## GeSb$_{2}$Se$_{4}$ (space group R3m)
the study of doping limits (r²SCAN+rVV10, against HSE06's band edges) results
depth of the n-type pinning level below the bottom of the conduction band: 0.47 eV
VBM-referenced Fermi energy at the hole-doping limit: 0.07 eV